First-principles data

HSE06 predicts that a C dangling bond back-bonded to three Si atoms near the Al2O3/4H-SiC(0001) interface (1.0 Å into the 4H-SiC from interface 2, the C face, (000-1), of 4H-SiC against Al2O3, total charge +1, reaction: among the atoms of C-H + H in a bond of the channel, a step that breaks C-Si, C-H and Si-H and forms C-H, C-Si and O-Al) (remark: one path at one site in one model; a more direct path may be much lower; this method missed its lab check) has an energy of the transition state relative to the neutral dangling bond alone, H2 in the gas and a hole at the valence edge of 4H-SiC of -1.06 eV.